At the r2SCAN level, SnGa3Mg6 (#14) shows a states at the Fermi level of 0.24 per eV per atom.
According to r2SCAN, AuCaSr (#107) has a states at the Fermi level of 0.73 per eV per atom.